Simulation summary

Task: estimate the DFT-r2SCAN result for Ti4Ni2Ga5 (P2/m).
Answer: formation energy -0.5 eV/atom

Q: What does DFT-r2SCAN give for hexagonal close-packed Eu?
A: The interband ε2 at 0.5 eV is 25, the interband ε2 at 0.75 eV is 26, the interband ε2 at 1 eV is 22, the interband ε2 at 1.25 eV is 20, the interband ε2 at 1.5 eV is 21 and the interband ε2 at 2 eV is 13.

Q: What does DFT-r2SCAN give for HfCo3Si2 (C2/m)?
A: The formation energy is -0.6 eV/atom.

Task: estimate the r²SCAN+rVV10 result for C12H22BN (P21).
Answer: ∂Eg/∂p 252 meV/GPa, calculated change in band gap per unit volumetric strain -2.87 eV, calculated change in the smallest direct energy gap per unit volumetric strain -2.73 eV and B 11.4 GPa

Q: What does DFT-r2SCAN give for Pt2Zn (P2/m)?
A: The 400–700 nm absorption cross section per volume of a sphere in water in the small-particle limit is 17 μm²/μm³ and the 700–1350 nm absorption cross section per volume of a sphere in water in the small-particle limit is 4.2 μm²/μm³.

Q: What does DFT-r2SCAN give for Zr2PdCu3In2 (P-4m2)?
A: The dNN(Cu–In) is 2.77 Å, the dNN(Zr–Cu) is 2.78 Å and the dNN(Zr–Pd) is 2.80 Å.

Q: What does r²SCAN+U+rVV10 give for CoCl2·H2O (Pna21)?
A: The Néel temperature is 13 K, the molecular-field ordering temperature is 28 K, the θCW is 25 K, the spin-wave bandwidth is 7.8 meV, the maximum spin wave speed c_max is 0.52 km s⁻¹ and the velocity of the slowest spin waves is 0.18 km s⁻¹.

Task: estimate the r²SCAN+rVV10 result for Ba2AgAl (R3m).
Answer: CIELAB lightness L* 82, a* coordinate in CIELAB color space -3, b* (CIELAB color) 12 and CIELAB chroma 12